formula; symmetry; case; method; result
TeSe3O8; Ama2, no. 40; uniaxial strain ∥ [010]: -3%, transverse dimensions constant; r2SCAN+D3(BJ); "avg. NN distance rNN 1.719 Å; smallest first-neighbour distance of selenium 1.638 Å; largest Se–ligand distance in the first coordination shell 1.810 Å"
MgScNO; P4/mmm; +2.4% uniaxial strain along [001], other dimensions held; r²SCAN; "avg. NN distance rNN 2.203 Å; smallest first-neighbour distance of oxygen 2.203 Å; largest O–ligand distance in the first coordination shell 2.238 Å"
CuF3; R-3c, no. 167; under biaxial strain of +2.4% in the (10-10) plane, other dimensions fixed; r²SCAN; "avg. NN distance rNN 1.859 Å; smallest first-neighbour distance of fluorine 1.856 Å; largest F–ligand distance in the first coordination shell 1.910 Å"
MoSnO4; P213, no. 198; under biaxial strain of +3% in the (001) plane, other dimensions fixed; r²SCAN; "avg. NN distance rNN 1.829 Å; smallest first-neighbour distance of oxygen 1.740 Å; largest O–ligand distance in the first coordination shell 1.781 Å"
Mg2CdSe2Te; Cmc21, no. 36; uniaxial strain ∥ [100]: -3%, transverse dimensions constant; r²SCAN; "avg. NN distance rNN 2.601 Å; smallest first-neighbour distance of magnesium 2.551 Å; largest Mg–ligand distance in the first coordination shell 2.758 Å"
RbScO2; I-42d, no. 122; with the lattice vectors of RbAlO2; HSE; "avg. NN distance rNN 2.088 Å; mean distance between the scandium site and the 4 closest atoms 1.918 Å"
Ga2B2P3Sb; R3m; on the lattice of Al2B2P3Sb; r²SCAN; "avg. NN distance rNN 2.128 Å; d_avg (Ga site to first-shell neighbours) 2.309 Å"
SrCdH2O2F2; Pm, no. 6; with the lattice vectors of CaCdH2O2F2; r²SCAN; "avg. NN distance rNN 1.473 Å; mean distance between the strontium site and the 6 closest atoms 2.394 Å"
TiVSi; P4/nmm, no. 129; uniaxial strain ∥ [100]: +2%, transverse dimensions constant; r²SCAN; "avg. NN distance rNN 2.554 Å; smallest first-neighbour distance of vanadium 2.517 Å; largest V–ligand distance in the first coordination shell 2.547 Å"
ordered Mg0.4Cd0.6Se; R-3m, no. 166; with the lattice vectors of Mg2Cd3S5; r²SCAN; "avg. NN distance rNN 2.663 Å; mean distance between the selenium site and the 6 closest atoms 2.682 Å"
Al2Se2ClBr; Cm; on the lattice of Al2Te2ClBr; HSE06+D3; "avg. NN distance rNN 2.257 Å; mean distance between the selenium site and the 3 closest atoms 2.463 Å"
beta-Ga2O3; C2/m; +3% biaxial strain in the (010) plane, other dimensions held; r²SCAN; "avg. NN distance rNN 1.897 Å; smallest first-neighbour distance of oxygen 1.857 Å; largest O–ligand distance in the first coordination shell 2.113 Å"
TaVN; P-3m1, no. 164; with the lattice vectors of TaNbN; r²SCAN; "avg. NN distance rNN 2.149 Å; mean distance between the vanadium site and the 3 closest atoms 2.086 Å"
HgAt; F-43m, no. 216; with the lattice vectors of AgAt; r²SCAN; "avg. NN distance rNN 2.928 Å; mean distance between the mercury site and the 4 closest atoms 2.928 Å"
AlBNP; Pmc21, no. 26; under biaxial strain of +3% in the (100) plane, other dimensions fixed; r²SCAN; "avg. NN distance rNN 1.805 Å; smallest first-neighbour distance of aluminum 1.932 Å; largest Al–ligand distance in the first coordination shell 1.932 Å"
TiAl2; P21/m, no. 11; with the lattice vectors of NiAl2; r²SCAN; "avg. NN distance rNN 2.564 Å; mean distance between the titanium site and the 12 closest atoms 2.658 Å"